DFT results

Task: estimate the r²SCAN result for Cu3AlPt2TaTi (space group Pmm2, No. 25) (remark: doubtful: the cell and its end members may not have kept one structure).
Answer: energy of mixing from TiTaPt2Al4 and TiTaPt2Cu4 in the Pmm2 structure -1.390 meV/atom